Formula; Theory; Remark; Result
In0.5Ga0.5As/In0.875Ga0.125As0.1875P0.8125 on InP(001); HSE06+SOC; -; "CBO (In0.875Ga0.125As0.1875P0.8125 − In0.5Ga0.5As) 0.213 eV; VBO (In0.5Ga0.5As − In0.875Ga0.125As0.1875P0.8125) 0.321 eV; calculated E_g(In0.5Ga0.5As) 0.652 eV; calculated E_g(In0.875Ga0.125As0.1875P0.8125) 1.185 eV"
single-layer GeSe/RuO2 (110); r2SCAN+rVV10 with HSE06 band edges; "the sheet didn't stay whole; this method failed a lab check: a barrier's change between two contacts, against spectra"; "barrier height Φ_Bn 1.109 eV; barrier height Φ_Bp 0.761 eV"
Sc contact to Ga2AsSb (001); DFT-r2SCAN; -; interfacial energy per unit area (γ_int) -3.53 J m-2
orthorhombic CaSnO3 (010) with a t-ZrO2 (001) overlayer; r2SCAN+rVV10; -; "interface separation energy 1.80 J m-2; smallest cross-interface atomic separation 2.01 angstrom; interface dipole barrier 1.01 eV"
ZrMo2 contact to Si (110); DFT-r2SCAN; -; interfacial energy per unit area (γ_int) -0.15 J m-2
monolayer InSe on Pt(100); r2SCAN+rVV10; -; "W_ad (unrelaxed) 1.298 J m-2; vertical separation d_z at the interface 2.147 angstrom; work function Φ of the contact 5.808 eV; VL shift on addition of the two-dimensional layer -1.067 eV"
Pb0.5Ca0.5ZrO3/SrZrO3 heterojunction, coherently strained to (001)-oriented Pb0.5Ca0.5ZrO3; a dielectric-dependent hybrid+SOC; this method failed a lab check: barrier for electrons; CBO (SrZrO3 − Pb0.5Ca0.5ZrO3) 0.074 eV
a-In0.7Ga0.3O1.5 gate dielectric on GaN; dielectric-dependent PBE0; a learned potential made the glass; calculated E_g (insulator) 2.979 eV
InAs/In0.125Al0.0625Ga0.8125Sb on InAs(001); HSE06+SOC; -; "CBO (In0.125Al0.0625Ga0.8125Sb − InAs) 0.890 eV; VBO (InAs − In0.125Al0.0625Ga0.8125Sb) -0.635 eV; calculated E_g(InAs) 0.300 eV; calculated E_g(In0.125Al0.0625Ga0.8125Sb) 0.555 eV"
Ag (001) coating on N-ended Ti3AlN (001) (antiperovskite structure); r2SCAN+rVV10; -; "work of interfacial separation per unit area 1.73 J m-2; work of adhesion (capped at twice the metal surface energy) 1.73 J m-2; equilibrium contact angle 70 °; film–substrate separation 2.33 angstrom"
Er on GaP(110); DFT-r2SCAN; -; interfacial energy per unit area (γ_int) -2.22 J m-2
Ta contact to α-Ga2O3 (0001); DFT-r2SCAN; -; interfacial energy per unit area (γ_int) -1.63 J m-2
P63/mcm Zr5Ge3(0001) on R-3m Bi(0001); r2SCAN+rVV10; -; "interface separation energy 2.21 J m-2; smallest cross-interface atomic separation 2.91 angstrom; work function of Zr5Ge3 minus that of Bi -1.26 eV"
Ca3Ti2O7 (100) with a CoSn (10-10) overlayer; r2SCAN+rVV10; this method failed a lab check: work of separation; interface separation energy 1.01 J m-2
t-HfO2 (001) with a ZnP2 (001) overlayer; r2SCAN+rVV10; -; "interface separation energy 0.91 J m-2; smallest cross-interface atomic separation 2.05 angstrom; interface dipole barrier -0.46 eV"
InGaN2 (100) [wurtzite (11-20)] with a Pd (110) overlayer; r2SCAN+rVV10; -; "smallest cross-interface atomic separation 2.08 angstrom; interface dipole barrier 0.50 eV"
Nb3Ga on Ge(111); r2SCAN with HSE06 band edges; this method failed its lab check; "barrier height Φ_Bn 0.27 eV; barrier height Φ_Bp 0.38 eV"
a-Ta0.7B0.3O2.2 gate dielectric on 4H-SiC; DFT-r2SCAN; a learned potential made the glass; "density ρ of the insulating film 5.853 g/cm³; optical dielectric constant of the insulator 3.497"
ThP (100)/CuFeO2 (01-12); r2SCAN+rVV10 with HSE06 band edges; this method failed a lab check: a barrier's change between two metals on one substrate; "barrier height Φ_Bn 0.64 eV; barrier height Φ_Bp 1.07 eV"
RuGa2 (010)/hexagonal CuI (10-10) interface; r2SCAN+rVV10 with HSE06 band edges; -; "VBO (RuGa2 − CuI) 1.09 eV; CBO (RuGa2 − CuI) -0.92 eV"
Cr5B3 (112) with a TiB (101) overlayer; r2SCAN+rVV10; -; "interface separation energy 5.99 J m-2; smallest cross-interface atomic separation 2.10 angstrom; work function of TiB minus that of Cr5B3 -0.79 eV"
InP (110)/GaAs (110) interface; DFT-HSE06; -; VBO (InP − GaAs) -0.32 eV
P21/m Ta2Se3(10-1) on Cmcm InVO4(001); r2SCAN+rVV10; -; "smallest cross-interface atomic separation 1.97 angstrom; interface dipole barrier -0.53 eV"
P-4m2 AlInP2(112) [zincblende (110)] on P-4m2 InGaP2(112) [zincblende (110)], fit 2; r2SCAN+rVV10; not checked against measurements; "VBO (AlInP2 − InGaP2) -0.24 eV; CBO (AlInP2 − InGaP2) 0.18 eV"